Computed values

AlH3* on Al-terminated Al3Ti(110); detailed balance with unit sticking on RPBE//rev-vdW-DF2 (remark: the same calculation in rev-vdW-DF2 missed its lab check on binding energies); log10 k_des(200 °C) in s⁻¹ 0.6; log10 k_des(300 °C) in s⁻¹ 3.4; log10 k_des(400 °C) in s⁻¹ 5.3
bare Ru(0001), reaction Ta(NMe2)5 → C10H29N5Ta* + H* (by C-H scission; Ta(NMe2)5 = pentakis(dimethylamido)tantalum) at a full inhibitor layer of acetic acid (bound by AcOH → C2H3O2* + ½ H2; 7.6 per nm²), less one molecule per cell,, 1.57 nm² cell; optB88-vdW//r²SCAN+rVV10 (remark: not checked against measurements); saddle-point energy relative to the isolated reactants 1.30 eV; ΔE‡ (from the adsorbed state) 2.10 eV; ΔE‡ shift of the TS level by the inhibitor (inhibited − uninhibited, best site on each) 2.61 eV
amorphous SiCN:H dielectric whose H atomic fraction is 39% (represented by Si36N22C28H54), reaction Si-H + HBr → Si-Br + H2 of one molecule with one Si-H bond, single site chosen for low TS energy, bond length: 1.5 Å, attacked Si coordination: 1 H + 2 N + 1 C, leaving H coordination: 1 Si; transition-state theory on r²SCAN+rVV10 (remark: not checked against measurements; the glass is a bond-switching model; no tunnelling or back reaction); log10 of the pre-exponential factor in s⁻¹ at 900 °C, including the zero-point contribution 13.0
splitting of CH3CH(CH3)NCHCHNC(CH2)CH3* into CH3CH(CH3)NCHCHN* + CH3CCH2* on the mixed nickel/silicon-terminated NiSi(111) surface; optB88-vdW//rev-vdW-DF2 (remark: the same calculation in rev-vdW-DF2 missed its lab check); activation barrier relative to the adsorbed reactant 1.31 eV; transition-state energy referenced to the vapour-phase reactant -2.96 eV